Simulation summary

formula  case  method  remark  ε(-1/-2) − E_VBM, a-InGaZnO₄ [eV]
Zn on Si's site near the interface of amorphous SiO2 on amorphous InGaZnO4 (model 2)  0.9 Å into the amorphous SiO2 from interface 2, at a site bonded to 4 O  HISS  one site in one model; includes a wider rearrangement of the stack; not converged with the cell's size; the same calculation in HSE06 missed its lab check  1.68